Ba₄Mn₃Th(PO₄)₈ in C2/m, No. 12, (100) face | r²SCAN+U (remark: may be polar) | γ_surf: 0.63 J/m2